Task: estimate the LDA result for beta-Cu2HgI4 in I-42m (+1.2% uniaxial strain along [110]) (remark: doubtful: the gap is so narrow that the bands may be inverted).
Answer: electron band mass 0.11 m_e

Task: estimate the SevenNet-0 (machine-learned potential) result for LaBiAl₂O₆ in #155.
Answer: volume per atom 11.1 Å³ per atom

Task: estimate the PBE+D3(BJ) result for Cd₃In in #71 (-1.6% uniaxial strain along [100]).
Answer: volume per atom 23.2 Å³ per atom

Task: estimate the SevenNet-0 (machine-learned potential) result for TaMoCuAl₅ in #123.
Answer: elastic stiffness c11 150.7 GPa, elastic stiffness c12 154.2 GPa, elastic stiffness c13 117.9 GPa, elastic stiffness c33 239.4 GPa and elastic stiffness c44 39.81 GPa